DFT results

Formula, Space group, Method, Remark, Formation energy [eV/atom]
hexagonal Ti3Co2Ir3, "P-62m, No. 189", DFT (LDA), doubtful: it includes the strain energy of another functional's geometry, -0.60
trigonal KScSSe, "P3m1, No. 156", RPA@r2SCAN, doubtful: it includes the strain energy of another functional's geometry, -1.84